Computed values

Task: estimate the r2SCAN meta-GGA result for Ge_Ga at the perfect screw dislocation in cubic gallium monoarsenide in F-43m, no. 216 (Burgers vector 1/2⟨110⟩, line along ⟨110⟩, core structure: glide set, reconstructed with a double period, one defect per 16.0 Å of line) (remark: not checked against measurements).
Answer: core-site defect level (+1/0) above bulk Ev 0.43 eV and core-site defect level (0/-1) above bulk Ev 0.70 eV

Task: estimate the r2SCAN meta-GGA result for a vacant C site at the C-core 30° Shockley partial dislocation in cubic carborundum in F-43m, no. 216 (Burgers vector 1/6⟨112⟩, line along ⟨110⟩, glide plane (111), core structure: glide set, with its core atoms paired along the line, one defect per 12.3 Å of line) (remark: not checked against measurements).
Answer: core-site defect level (+1/0) above bulk Ev 0.91 eV, bulk defect level (+2/+1) above Ev 1.31 eV and bulk defect level (+1/0) above Ev 1.53 eV